r²SCAN predicts that an O atom (bonded to 2 Ga and 1 Zn at 1.87 to 1.98 Å) in amorphous In-Ga-Zn-O (In:Ga:Zn = 1:3:2) (defect-free, quenched sample 3) (remark: such values missed their lab check; a learned potential made the glass) has a NQCC C_Q for ¹⁷O of 6.23 MHz and an asymmetry parameter η of the electric field gradient tensor of 0.65. r2SCAN+rVV10 gives HCOOH adsorbed on Si(110), with one H on each top Si atom (coverage 0.80 per nm², intact) (remark: not checked against measurements; at best metastable, as a reacted form is lower in r2SCAN+rVV10) an E<sub>ad</sub> (negative values indicate attraction to the surface) of -0.22 eV. r2SCAN+rVV10 predicts that YAlO<sub>3</sub> (perovskite) (stress-free, space group Pnma) (remark: not checked against measurements) has a shortest pseudocubic lattice constant of 3.681 Å, a middle pseudocubic lattice constant of 3.705 Å, a longest pseudocubic lattice constant of 3.705 Å, a cell volume divided by the number of formula units of 50.53 Å3 and a maximum atomic offset with respect to the ideal structure of 0.45 Å. r2SCAN ΔSCF on r2SCAN+rVV10 geometries predicts that a surface Al atom (bonded to 7 Al, and to O of the adsorbate; 0.3 Å above the adsorbate-free surface's top heavy atom) beside intact adsorbed MoO2Cl2 on Al(111) (clean surface) (coverage 0.91 per nm²) (remark: its lab check passed, but had no case like this; partly dissociated, with a bond stretched by over 18%; at best metastable, as a reacted form is lower) has an Al 2p3/2 core-level binding energy (CLBE, Fermi-level reference, aligned to one measured peak) of 72.75 eV, an Al 2p3/2 relative binding energy (substrate line set to zero) of 0.10 eV, an initial-state contribution to the Al 2p3/2 core-level shift relative to the substrate peak of -0.08 eV and a ΔBE_final(Al 2p3/2) vs. substrate peak of 0.18 eV. harmonic transition-state theory on r2SCAN+rVV10//rev-vdW-DF2 predicts that the dissociative step NiI → Ni + I with all species adsorbed on Ni/Si-terminated NiSi(111) (remark: the same calculation in rev-vdW-DF2 missed its lab check on barriers) has a log10(k<sub>f</sub>/s⁻¹) at 200 °C of 7.0, a log10(k<sub>f</sub>/s⁻¹) at 300 °C of 8.0, a log10(k<sub>f</sub>/s⁻¹) at 400 °C of 8.6 and a log10 of the site-normalized backward rate constant in s⁻¹ at unit coverages, 300 °C of 9.1. r2SCAN-D4//ωB97X-D3(BJ) predicts that the gas-phase ion-pair formation e⁻ + n-C4H10 → C2H5⁺ + C2H5⁻ + e⁻ (parent molecule: butane) (remark: not checked against measurements) has a 0 K thermochemical threshold energy of 12.01 eV. harmonic transition-state theory on RPBE//rev-vdW-DF2 predicts that the reaction Ni(Me-amd)* → Ni* + Me-amd* on Ni-terminated δ-Ni2Si(100) (axes b < a < c) (Me-amd: N,N'-dimethylacetamidinate) has a log10(k<sub>f</sub>/s⁻¹) at 200 °C of 10.3, a log10(k<sub>f</sub>/s⁻¹) at 300 °C of 10.7, a log10(k<sub>f</sub>/s⁻¹) at 400 °C of 11.1 and a log10 of the site-normalized backward rate constant in s⁻¹ at unit coverages, 300 °C of 10.7. DFT-LDA gives rutile TiO<sub>2</sub> with 1 Mg_Ti and 1 V_O per 8-f.u. cell (lowest arrangement found, (110) film at 0% biaxial strain, space group Cm, the ideal rutile cell's axes a ≤ b, single domain at 0 K and fixed strain) (remark: the same calculation in r2SCAN+rVV10 missed its lab check; for one orientation of the dopants; the cell is polar, so this may be a frozen ferroelectric's response; undoped rutile TiO2 comes out much too soft) an average static dielectric constant of 70.5, a static dielectric constant ε<sub>s</sub> normal to the film plane of 65.1, a static dielectric constant ε<sub>0</sub> in the a direction of 63.0, a static relative permittivity along the b axis of 63.0 and a zero-frequency relative permittivity for E ∥ c of 85.6. ωB97M-V//ωB97X-D3(BJ) predicts that gaseous NbF5(AsH3) (name: (arsine)pentafluoroniobium) has a Nb 4d character of the excess-electron orbital in the relaxed anion of 69 %, a F 2p character of the excess-electron orbital in the relaxed anion of 20 %, a proportion of the added electron's orbital lying outside the occupied shells of the free atoms at the optimized anion geometry of 9 % and an rms radius of the anion orbital holding the extra electron after geometry relaxation of 1.4 Å. r2SCAN+rVV10 gives one Ar atom in amorphous hydrogenated silicon carbonitride (a-SiCN:H) containing 39 at.% hydrogen (Si<sub>36</sub>N<sub>22</sub>C<sub>28</sub>H<sub>54</sub> model) (at one cell's bottleneck, in a ring of 13 Si, 10 C and 3 N atoms, centred 1.73 Å from the nearest atom of the undisturbed glass, closest contact Ar to H 2.40 Å, at the transition state) (remark: the glass is a bond-switching model; the top is approximate, as no saddle converged) a guest harm. vib. freq. (highest, glass fixed) of 190 1/cm and a 2nd highest harmonic frequency of the guest (host atoms fixed) of 130 1/cm. r2SCAN+rVV10 gives triethylaluminium adsorbed on a full inhibitor layer of aniline (bound by aniline → C6H6N* + ½ H2; 1.9 per nm²), less one molecule per cell, on bare Ru(0001) slab (1.57 nm² cell) a shortest distance from the molecule's Al to the surface's Ru of 2.50 Å, a z-position of the precursor Al relative to the top heavy atom of the undisturbed layer of -0.2 Å and a Q<sub>Bader</sub>(adsorbate) of 0.44 e. DD-PBE0 predicts that a self-trapped hole center in a-Ga<sub>2</sub>O<sub>3</sub> (peroxide configuration, q = +2) (on atoms within a few Å of an O site at the top of the valence band, originally bonded to Ga at 1.84 Å, Ga at 1.92 Å, Ga at 2.11 Å) (remark: a learned potential made the glass; not checked against measurements, and a related check on crystals missed; one site in one model) has a (+2/0) defect level below the bottom of the conduction band of 2.90 eV and a (+2/0) defect level above the top of the valence band of 1.78 eV.